Computed values

## rock-salt rubidium bromide (#225)
GGA-PBE results
harmonic average of the effective mass of holes over crystal directions: 1.552 m_e
Voigt–Reuss–Hill shear modulus: 6.35 GPa
isotropic Young's modulus in the Voigt–Reuss–Hill (VRH) scheme: 16.18 GPa
elastic stiffness coefficient c11: 27.15 GPa
elastic stiffness coefficient c12: 4.29 GPa
experiment: shear modulus = 6.5 GPa (polycrystal, 298 K), Young's modulus = 17 GPa (polycrystal, 298 K), C11 = 31.6 GPa (295 K), C12 = 5 GPa (cubic, single crystal, 300 K)

## ordered In0.5Al0.5P (#156), +0.8% biaxial strain in the (0001) plane
PBE+SOC results
harmonic average of the effective mass of holes over crystal directions: 0.342 m_e

## AlB2N3 (#119), +1.6% biaxial strain in the (001) plane, other dimensions held
revPBE results
remark: doubtful
harmonic average of the effective mass of holes over crystal directions: 0.787 m_e

## beryllium molybdate (BeMoO4) (#82)
optB86b-vdW results
remark: doubtful
harmonic average of the effective mass of holes over crystal directions: 2.426 m_e